Computed values

[HSE06] MgSnPAs in Cc: highest zone-centre vibration of the computed cell = 354.6 cm⁻¹
[PBEsol] Cd3 Mg1 Se4 in P-42m, same cell size and shape as MnCd3Se4: highest zone-centre vibration of the computed cell = 300.7 cm⁻¹
[HSE06] As1 Mg2 Na4 Sb3 Zn2 in Fmm2: highest zone-centre vibration of the computed cell = 286.6 cm⁻¹
[rVV10] Sb3GaS4Te2 in Cm: highest zone-centre vibration of the computed cell = 274.6 cm⁻¹
[MACE-MPA-0 (machine-learned potential)] FeN (iron mononitride) in I4/mmm: highest zone-centre vibration of the computed cell = 249.4 cm⁻¹
[HSE06] Br6 Cs1 Li1 Sn1 in P312: highest zone-centre vibration of the computed cell = 250.5 cm⁻¹
[HSE06] Ag1 Al4 Sc1 Se8 in R3m: highest zone-centre vibration of the computed cell = 378.4 cm⁻¹, energy of mixing from Sc5AgSe8 and Al5AgSe8 in the F-43m structure = 14.03 meV/atom
[LDA] Ge1 S8 Si3 in I-42m: highest zone-centre vibration of the computed cell = 642.1 cm⁻¹, energy of mixing from GeS2 and SiS2 in the P42/nmc structure = -0.353 meV/atom